DFT results

Crystal; System; Method; Remark; Incorporation energy of Ta from monoclinic TaON, with monoclinic ZrO2 as by-product [eV per Ta]; ΔE_vac(doped) − ΔE_vac(undoped) with ΔE_vac taken as dopant-side face minus far face [eV]
a free-standing (-111) film of 6 cation layers cut from monoclinic (P21/c) ZrO2; bare, doped with 1 Ta for Zr and 1 N for O per 44 Å² cell, dopants in the outermost cation layer; r²SCAN on r²SCAN+rVV10 geometries; not checked against measurements; 0.072; -0.20